low-density amorphous InGaZnO₄ (5.24 g/cm³), H atom (neighbours In at 1.79 Å (which has 4 O), Zn at 2.22 Å (4 O), In at 2.27 Å (5 O); nearest O at 2.59 and 2.74 Å) at an O vacancy holding two H (charge +2; as one H on metal and a hydroxyl; the missing O was bonded to 2 In and 2 Zn; nearest metals In at 2.0 Å, In at 2.2 Å, Zn at 2.2 Å, Zn at 2.3 Å and Ga at 3.4 Å) by r2SCAN (remark: such values missed their lab check, which had only other elements; a learned potential made the glass) => quadrupole coupling C_Q of ²H 0.050 MHz, field-gradient asymmetry η 0.23
amorphous mixed oxide of indium, gallium and zinc in the atomic proportions 4:1:1, H atom (neighbours In at 1.89 Å (which has 5 O), Zn at 2.01 Å (4 O), In at 2.04 Å (5 O); nearest O at 2.52 and 2.55 Å) at interstitial H (charge -1; as H on metal; nearest metals In at 1.9 Å, Zn at 2.0 Å, In at 2.0 Å, Ga at 3.2 Å and In at 3.5 Å) by r2SCAN (remark: such values missed their lab check, which had only other elements; a learned potential made the glass; usually not the lowest form at this charge) => quadrupole coupling C_Q of ²H 0.028 MHz, field-gradient asymmetry η 0.83
amorphous In-Ga-O with In:Ga = 3:1, H atom (of a hydroxyl; nearest O at 1.007 and 1.71 Å; its O has In at 2.18 Å (which has 5 O), In at 2.25 Å (5 O), In at 2.29 Å (6 O)) at interstitial H (charge +1; as a hydroxyl; nearest metals In at 2.5 Å, In at 2.7 Å, In at 2.7 Å, Ga at 2.8 Å and Ga at 2.9 Å) by r2SCAN (remark: such values missed their lab check, which had only other elements; a learned potential made the glass; includes a lasting rearrangement of the glass) => quadrupole coupling C_Q of ²H 0.180 MHz, field-gradient asymmetry η 0.02
amorphous mixed oxide of indium, gallium and zinc in the atomic proportions 1:3:2, H atom (neighbours Zn at 1.65 Å (which has 3 O), Zn at 1.69 Å (3 O); nearest O at 2.53 and 2.63 Å) at interstitial H (charge -1; as H on metal; nearest metals Zn at 1.7 Å, Zn at 1.7 Å, Zn at 2.4 Å, Zn at 3.1 Å and In at 3.1 Å) by HSE06 on r²SCAN geometries (remark: such values missed their lab check, which had only other elements; a learned potential made the glass; usually not the lowest form at this charge) => quadrupole coupling C_Q of ²H 0.088 MHz, field-gradient asymmetry η 0.12
amorphous mixed oxide of indium, gallium and zinc in the atomic proportions 3:1:2, H atom (neighbours In at 1.78 Å (which has 5 O), Zn at 1.82 Å (4 O); nearest O at 2.46 and 2.46 Å) at interstitial H (charge -1; as H on metal; nearest metals In at 1.8 Å, Zn at 1.8 Å, In at 2.8 Å, Zn at 2.8 Å and Zn at 3.0 Å) by HSE06 on r²SCAN geometries (remark: such values missed their lab check, which had only other elements; a learned potential made the glass; usually not the lowest form at this charge; includes a lasting rearrangement of the glass) => quadrupole coupling C_Q of ²H 0.063 MHz, field-gradient asymmetry η 0.24
amorphous Ga-Zn oxide (Ga:Zn = 1:1), H atom (of a hydroxyl; nearest O at 1.028 and 1.52 Å; its O has Ga at 1.85 Å (which has 4 O), Ga at 1.88 Å (4 O)) at interstitial H (charge +1; as a hydroxyl; nearest metals Ga at 2.4 Å, Ga at 2.5 Å, Ga at 2.5 Å, Zn at 2.6 Å and Zn at 2.7 Å) by HSE06 on r²SCAN geometries (remark: such values missed their lab check, which had only other elements; a learned potential made the glass) => quadrupole coupling C_Q of ²H 0.136 MHz, field-gradient asymmetry η 0.17
amorphous Ga-Zn-O with Ga:Zn = 1:2, H atom (of a hydroxyl; nearest O at 0.972 and 2.23 Å; its O has Zn at 2.03 Å (which has 4 O), Zn at 2.12 Å (4 O), Zn at 2.13 Å (4 O)) at interstitial H (charge +1; as a hydroxyl; nearest metals Zn at 2.5 Å, Zn at 2.5 Å, Zn at 2.5 Å, Zn at 2.9 Å and Ga at 2.9 Å) by HSE06 on r²SCAN geometries (remark: such values missed their lab check, which had only other elements; a learned potential made the glass) => quadrupole coupling C_Q of ²H 0.282 MHz, field-gradient asymmetry η 0.03
amorphous In-Ga-Zn oxide (In:Ga:Zn = 5:1:3), H atom (of a hydroxyl; nearest O at 1.015 and 1.51 Å; its O has Zn at 2.06 Å (which has 5 O), In at 2.17 Å (6 O), In at 2.39 Å (5 O)) at interstitial H (charge -1; as a hydroxyl; nearest metals Zn at 2.4 Å, In at 2.6 Å, In at 2.7 Å, In at 2.7 Å and In at 2.8 Å) by LAK on r²SCAN geometries (remark: such values missed their lab check, which had only other elements; a learned potential made the glass; it may ionize in a larger cell; metals trap two of the electrons, and in HSE06 such forms are almost never as stable as charge +1) => quadrupole coupling C_Q of ²H 0.150 MHz, field-gradient asymmetry η 0.02
amorphous mixed oxide of indium, gallium and zinc in the atomic proportions 1:3:6, H atom (neighbours Zn at 1.67 Å (which has 3 O), In at 1.91 Å (5 O); nearest O at 2.54 and 2.81 Å) at interstitial H (charge -1; as H on metal; nearest metals Zn at 1.7 Å, In at 1.9 Å, Zn at 2.8 Å, Zn at 2.9 Å and Zn at 3.2 Å) by LAK on r²SCAN geometries (remark: such values missed their lab check, which had only other elements; a learned potential made the glass; usually not the lowest form at this charge) => quadrupole coupling C_Q of ²H 0.067 MHz, field-gradient asymmetry η 0.23
amorphous mixed oxide of indium, gallium and zinc in the atomic proportions 1:1:2, H atom (neighbours Zn at 1.81 Å (which has 3 O), In at 1.82 Å (4 O); nearest O at 2.46 and 2.70 Å) at an O vacancy holding one H (charge +1; as H on metal; the missing O was bonded to 3 In and 1 Zn; nearest metals Zn at 1.9 Å, In at 2.2 Å, In at 2.3 Å, In at 2.7 Å and Zn at 3.6 Å) by HSE06 on r²SCAN geometries (remark: such values missed their lab check, which had only other elements; a learned potential made the glass; includes a lasting rearrangement of the glass; the sign means little, as η is near 1) => quadrupole coupling C_Q of ²H 0.038 MHz, field-gradient asymmetry η 0.95
amorphous In-Zn oxide (In:Zn = 1:3), H atom (of a hydroxyl; nearest O at 0.969 and 2.31 Å; its O has Zn at 1.98 Å (which has 4 O), Zn at 2.05 Å (4 O), Zn at 2.21 Å (4 O)) at interstitial H (charge +1; as a hydroxyl; nearest metals Zn at 2.4 Å, Zn at 2.4 Å, Zn at 2.5 Å, Zn at 2.9 Å and Zn at 2.9 Å) by HSE06 on r²SCAN geometries (remark: such values missed their lab check, which had only other elements; a learned potential made the glass) => quadrupole coupling C_Q of ²H 0.294 MHz, field-gradient asymmetry η 0.06
amorphous mixed oxide of indium, gallium and zinc in the atomic proportions 2:1:1, H atom (neighbours In at 1.86 Å (which has 4 O), Zn at 1.94 Å (3 O), In at 2.28 Å (5 O); nearest O at 2.55 and 2.58 Å) at an O vacancy holding two H (charge 0; as two H on metals; the missing O was bonded to 3 In and 1 Zn; nearest metals In at 2.0 Å, In at 2.2 Å, In at 2.3 Å, Zn at 3.1 Å and Ga at 3.6 Å) by LAK on r²SCAN geometries (remark: such values missed their lab check, which had only other elements; a learned potential made the glass) => quadrupole coupling C_Q of ²H 0.053 MHz, field-gradient asymmetry η 0.29